Relaxed structures from a DFT study of Ruddlesden-Popper Sr5Ti4O13 with 4 Ba for Sr in 2 formula units; lowest arrangement found, stress-free

They can include metastable forms, forms that only their symmetry keeps from distorting, and reference structures, such as a clean host or a free molecule. Many lattices were held, and may come from another functional. Learned potentials proposed many of the starting structures, and made any amorphous part.

A crystal, started in the Ruddlesden–Popper n = 4 structure (Ba2Sr3Ti4O13), loosely relaxed in PBEsol with the lattice free:
{"group": "Cm", "cell": {"a": 5.568, "b": 5.564, "c": 18.24, "beta": 98.77}, "sites": [["Ba", "2a", 0.108, 0.5, 0.2182], ["Ba", "2a", 0.4988, 0, 0.9974], ["O", "2a", 0.1032, 0, 0.2188], ["O", "2a", 0.2124, 0, 0.439], ["O", "2a", 0.2713, 0.5, 0.5632], ["O", "2a", 0.3779, 0.5, 0.7793], ["O", "2a", 0.4917, 0.5, 0.9973], ["O", "4b", 0.0784, 0.249, 0.6721], ["O", "4b", 0.1829, 0.249, 0.8848], ["O", "4b", 0.295, 0.2489, 0.1082], ["O", "4b", 0.4101, 0.2493, 0.3318], ["Sr", "2a", 0.2122, 0.5, 0.4275], ["Sr", "2a", 0.2886, 0, 0.5758], ["Sr", "2a", 0.3956, 0, 0.7816], ["Ti", "2a", 0.0612, 0, 0.1089], ["Ti", "2a", 0.1675, 0, 0.3331], ["Ti", "2a", 0.34, 0.5, 0.6703], ["Ti", "2a", 0.4512, 0.5, 0.8863]]}

A crystal, started in the Ruddlesden–Popper n = 4 structure (Ba2Sr3Ti4O13), loosely relaxed in PBEsol with the lattice free:
{"group": "Pm", "cell": {"a": 5.569, "b": 5.565, "c": 18.238, "beta": 98.79}, "sites": [["Ba", "1a", 0.1099, 0, 0.221], ["Ba", "1a", 0.8914, 0, 0.7852], ["Ba", "1a", 0.9995, 0, 0.0022], ["Ba", "1b", 0.6095, 0.5, 0.2208], ["O", "1a", 0.2909, 0, 0.5662], ["O", "1a", 0.3976, 0, 0.7842], ["O", "1a", 0.5073, 0, 0.0022], ["O", "1a", 0.6159, 0, 0.2219], ["O", "1a", 0.727, 0, 0.4419], ["O", "1b", 0.0105, 0.5, 0.0021], ["O", "1b", 0.1158, 0.5, 0.2217], ["O", "1b", 0.2268, 0.5, 0.4418], ["O", "1b", 0.7904, 0.5, 0.5662], ["O", "1b", 0.9016, 0.5, 0.7842], ["O", "2c", 0.094, 0.2505, 0.6742], ["O", "2c", 0.2087, 0.253, 0.8931], ["O", "2c", 0.3152, 0.2508, 0.1104], ["O", "2c", 0.4217, 0.2491, 0.3347], ["O", "2c", 0.591, 0.2525, 0.6742], ["O", "2c", 0.7005, 0.2547, 0.893], ["O", "2c", 0.8115, 0.2528, 0.1105], ["O", "2c", 0.9219, 0.2507, 0.3346], ["Sr", "1a", 0.2148, 0, 0.4302], ["Sr", "1a", 0.7877, 0, 0.5783], ["Sr", "1b", 0.2879, 0.5, 0.5787], ["Sr", "1b", 0.3872, 0.5, 0.7872], ["Sr", "1b", 0.4938, 0.5, 0.0021], ["Sr", "1b", 0.7148, 0.5, 0.4302], ["Ti", "1a", 0.3316, 0, 0.673], ["Ti", "1a", 0.4376, 0, 0.893], ["Ti", "1a", 0.5471, 0, 0.1115], ["Ti", "1a", 0.6648, 0, 0.3356], ["Ti", "1b", 0.0464, 0.5, 0.1116], ["Ti", "1b", 0.1649, 0.5, 0.3359], ["Ti", "1b", 0.8311, 0.5, 0.673], ["Ti", "1b", 0.9361, 0.5, 0.8931]]}

A crystal, started in the Ruddlesden–Popper n = 4 structure (Ba2Sr3Ti4O13), loosely relaxed in PBEsol with the lattice free:
{"group": "Ccc2", "cell": {"a": 5.548, "b": 36.569, "c": 5.555}, "sites": [["Ba", "8d", 0.25, 0.4612, 0.0005], ["O", "4c", 0.25, 0.25, 0.4905], ["O", "8d", 0.0008, 0.4085, 0.2439], ["O", "8d", 0.0018, 0.0914, 0.7466], ["O", "8d", 0.0137, 0.197, 0.2289], ["O", "8d", 0.0147, 0.303, 0.7572], ["O", "8d", 0.2499, 0.1441, 0.4917], ["O", "8d", 0.25, 0.4631, 0.4962], ["Sr", "4c", 0.25, 0.25, 0.0097], ["Sr", "8d", 0.2491, 0.3553, 0.0075], ["Ti", "8d", 0.249, 0.1969, 0.5123], ["Ti", "8d", 0.2499, 0.0904, 0.5057]]}

A crystal, started in the Ruddlesden–Popper n = 4 structure (Ba2Sr3Ti4O13), loosely relaxed in PBEsol with the lattice free:
{"group": "Ama2", "cell": {"a": 5.565, "b": 36.047, "c": 5.569}, "sites": [["Ba", "4b", 0.25, 0.1405, 0.26], ["Ba", "4b", 0.25, 0.25, 0.2606], ["O", "4b", 0.25, 0.0311, 0.7514], ["O", "4b", 0.25, 0.1401, 0.7535], ["O", "4b", 0.25, 0.2501, 0.7535], ["O", "4b", 0.25, 0.3599, 0.7499], ["O", "4b", 0.25, 0.469, 0.7517], ["O", "8c", 0.0007, 0.415, 0.5019], ["O", "8c", 0.0011, 0.3058, 0.4989], ["O", "8c", 0.0026, 0.415, 0.0052], ["O", "8c", 0.0031, 0.3058, 0.0033], ["Sr", "4b", 0.25, 0.037, 0.2602], ["Sr", "4b", 0.25, 0.3587, 0.2646], ["Sr", "4b", 0.25, 0.4628, 0.2602], ["Ti", "4b", 0.25, 0.0843, 0.7636], ["Ti", "4b", 0.25, 0.1943, 0.7675], ["Ti", "4b", 0.25, 0.3056, 0.7682], ["Ti", "4b", 0.25, 0.4156, 0.764]]}

A crystal, started in the Ruddlesden–Popper n = 4 structure (Ba2Sr3Ti4O13), loosely relaxed in PBEsol with the lattice free:
{"group": "Pm", "cell": {"a": 5.569, "b": 5.565, "c": 18.243, "beta": 98.79}, "sites": [["Ba", "1a", 0.3869, 0, 0.7806], ["Ba", "1a", 0.6051, 0, 0.2162], ["Ba", "1b", 0.1054, 0.5, 0.2163], ["Ba", "1b", 0.9948, 0.5, 0.9974], ["O", "1a", 0.0064, 0, 0.9974], ["O", "1a", 0.1113, 0, 0.2171], ["O", "1a", 0.2225, 0, 0.4372], ["O", "1a", 0.7862, 0, 0.5614], ["O", "1a", 0.8933, 0, 0.7793], ["O", "1b", 0.286, 0.5, 0.5614], ["O", "1b", 0.397, 0.5, 0.7793], ["O", "1b", 0.5027, 0.5, 0.9974], ["O", "1b", 0.6114, 0.5, 0.217], ["O", "1b", 0.7224, 0.5, 0.437], ["O", "2c", 0.0863, 0.2527, 0.6694], ["O", "2c", 0.2002, 0.251, 0.8883], ["O", "2c", 0.3109, 0.249, 0.1058], ["O", "2c", 0.4172, 0.2509, 0.3299], ["O", "2c", 0.5898, 0.2508, 0.6694], ["O", "2c", 0.7005, 0.2493, 0.8881], ["O", "2c", 0.8068, 0.247, 0.1058], ["O", "2c", 0.9175, 0.2493, 0.3299], ["Sr", "1a", 0.2833, 0, 0.5735], ["Sr", "1a", 0.4897, 0, 0.9981], ["Sr", "1a", 0.7103, 0, 0.4254], ["Sr", "1b", 0.2103, 0.5, 0.4255], ["Sr", "1b", 0.7833, 0.5, 0.5738], ["Sr", "1b", 0.8824, 0.5, 0.7816], ["Ti", "1a", 0.0419, 0, 0.1068], ["Ti", "1a", 0.1603, 0, 0.3309], ["Ti", "1a", 0.8271, 0, 0.6681], ["Ti", "1a", 0.9325, 0, 0.8882], ["Ti", "1b", 0.3266, 0.5, 0.6682], ["Ti", "1b", 0.4325, 0.5, 0.8883], ["Ti", "1b", 0.5427, 0.5, 0.1069], ["Ti", "1b", 0.6604, 0.5, 0.3311]]}

A crystal, started in the Ruddlesden–Popper n = 4 structure (Ba2Sr3Ti4O13), relaxed in PBEsol with the lattice free:
{"group": "Fmm2", "cell": {"a": 5.564, "b": 36.058, "c": 5.567}, "sites": [["Ba", "8c", 0, 0.1083, 0.5039], ["O", "4a", 0, 0, 0.9924], ["O", "8c", 0, 0.1089, 0.9979], ["O", "8c", 0, 0.2189, 0.9971], ["O", "16e", 0.2491, 0.0528, 0.2446], ["O", "16e", 0.2492, 0.1652, 0.2485], ["Sr", "4a", 0, 0, 0.5098], ["Sr", "8c", 0, 0.2129, 0.5033], ["Ti", "8c", 0, 0.0536, 0.0124], ["Ti", "8c", 0, 0.1657, 0.006]]}

A crystal, started in the Ruddlesden–Popper n = 4 structure (Ba2Sr3Ti4O13), relaxed in r2SCAN+rVV10 with the lattice free:
{"group": "Fmm2", "cell": {"a": 5.574, "b": 36.187, "c": 5.578}, "sites": [["Ba", "8c", 0, 0.1083, 0.5034], ["O", "4a", 0, 0, 0.9931], ["O", "8c", 0, 0.1088, 0.9985], ["O", "8c", 0, 0.2187, 0.9981], ["O", "16e", 0.2487, 0.0526, 0.2447], ["O", "16e", 0.2492, 0.1653, 0.2488], ["Sr", "4a", 0, 0, 0.5081], ["Sr", "8c", 0, 0.2131, 0.5027], ["Ti", "8c", 0, 0.0535, 0.0121], ["Ti", "8c", 0, 0.1656, 0.0053]]}

A crystal, started in the Ruddlesden–Popper n = 4 structure (Ba2Sr3Ti4O13), relaxed in LDA with the lattice free:
{"group": "Fmm2", "cell": {"a": 5.508, "b": 35.764, "c": 5.508}, "sites": [["Ba", "8c", 0, 0.1083, 0.4988], ["O", "4a", 0, 0, 0.0029], ["O", "8c", 0, 0.109, 0.0006], ["O", "8c", 0, 0.219, 0.0005], ["O", "16e", 0.2499, 0.1653, 0.7501], ["O", "16e", 0.2499, 0.0528, 0.752], ["Sr", "4a", 0, 0, 0.4962], ["Sr", "8c", 0, 0.213, 0.4994], ["Ti", "8c", 0, 0.0536, 0.9953], ["Ti", "8c", 0, 0.1657, 0.999]]}
